Calculated properties

formula; space group; method; result
tetragonal YSc2Ga9; P4/mmm; r²SCAN; "unscreened plasma energy of the conduction electrons 6.41 eV; lowest volume plasmon energy Ep 14.46 eV; Q_LSP (−ε′/ε″) at 633 nm 0.28; total solar absorptance of an opaque surface 30 %; T_vis of a 10 nm film 11 %; width of the photon-energy range with hyperbolic dispersion 0.00 eV"
Sc3OsZn2; Cmmm; r²SCAN; "unscreened plasma energy of the conduction electrons 3.48 eV; smallest principal value of unscreened ħω_p 2.65 eV; lowest volume plasmon energy Ep 13.55 eV; total solar absorptance of an opaque surface 48 %; T_vis of a 10 nm film 22 %; width of the photon-energy range with hyperbolic dispersion 0.00 eV"
cubic La4NiZn; F-43m; r²SCAN; "unscreened plasma energy of the conduction electrons 1.43 eV; lowest volume plasmon energy Ep 10.12 eV; Q_LSP (−ε′/ε″) at 633 nm 0.67; total solar absorptance of an opaque surface 32 %; T_vis of a 10 nm film 22 %; average interband ε₂ between 800 and 2500 nm 63"
Ni2GeSi; P21/m; r²SCAN; "unscreened plasma energy of the conduction electrons 5.30 eV; smallest principal value of unscreened ħω_p 4.74 eV; lowest volume plasmon energy Ep 19.98 eV; total solar absorptance of an opaque surface 45 %; T_vis of a 10 nm film 21 %; width of the photon-energy range with hyperbolic dispersion 0.00 eV"